[PET-OMat-S+D3(BJ) (machine-learned potential)] BiBr8Nb (space group C2/m, no. 12), +1.5% (001) biaxial strain: volume per atom = 33 Å³/atom